DFT results

According to r2SCAN+rVV10, a free-standing (100) film of 6 cation layers cut from monoclinic (P21/c) HfO2 (with 2 NH3 taken up on each face per 27 Å² cell) (remark: not checked against measurements) has a cation interlayer distance d_1,2, counted from the surface and averaged over the two sides of the slab of 2.207 Å, a cation interlayer distance d_2,3, counted from the surface and averaged over the two sides of the slab of 2.784 Å and a cation interlayer distance d_3,4, counted from the surface and averaged over the two sides of the slab of 2.234 Å.

According to r2SCAN+rVV10, a free-standing (211) film of 2 cation layers cut from antipolar orthorhombic (Pbca) ZrO2 (indexed on a 10.1 × 5.3 × 5.1 Å cell, bare) (remark: not checked against measurements; it may have no barrier to the lower form; only metastable) has a cation interlayer distance d_1,2, counted from the surface and averaged over the two sides of the slab of 2.972 Å.